With r²SCAN+rVV10, we obtain for NaBiCu2O4 [P4/mmm] a shear modulus of 54 GPa and a Young's modulus of 139 GPa.